DFT results

| crystal | symmetry | system | functional | ground-state q_Bader(Ge) [e] | Δq_Bader(Ge) relative to the pristine bulk [e] |
|---|---|---|---|---|---|
| diamond-cubic germanium | Fd3̄m | substitutional gallium impurity next to a substitutional sulfur impurity (GaGe–SGe), at the measured lattice, charge +1, atom: Ge with 3 Ge at 2.45 to 2.47 Å and 1 S at 2.49 Å, 2.5 Å from the defect | r²SCAN | 0.23 | 0.23 |